DFT results

compound  functional  remark  activation barrier from the adsorbed reactant [eV]
the reaction Al(C2H5)(Cp)* → Al(Cp)* + C2H5* on Al-terminated γ-TiAl(110)  r²SCAN+rVV10//rev-vdW-DF2  the same calculation in rev-vdW-DF2 missed its lab check; the saddle has no imaginary mode on a rigid slab; the slab's lower magnetic state isn't used  0.04